Simulation summary

Crystal, System, Theory, Remark, Result
monoclinic HfO2, "F substituting for O complexed with Nb substituting for Hf, charge 0, spin 1, on the O site with 3 Hf at a mean 2.08 Å, about C1 symmetry, nucleus: Hf with 7 O at 2.05 to 2.26 Å, 3.35 Å from the atom with the most spin", r2SCAN on HSE06 geometries, -, net spin on the atom (in its Voronoi cell) 0.009 electrons
SiH2I on NbSi2(10-12) with Si termination and an I precoverage of 5.2 per nm², 1.53 nm² of surface per periodic cell, rev-vdW-DF2, the surface itself rearranges; an adsorbed state may be short-lived, shortest bond from adsorbate Si to surface Si 2.36 Å; longest Si-H bond length within the adsorbate 1.50 Å; Si-I bond length within the adsorbate 2.48 Å